Computed values

YOs2Ge2 in I4/mmm by MACE-MPA-0 (machine-learned potential) → C44 50.41 GPa, isotropic Poisson ratio (VRH) 0.326, isotropic aggregate VP 4.490 km s⁻¹, isotropic aggregate VS 2.280 km s⁻¹, θD^el 289.3 K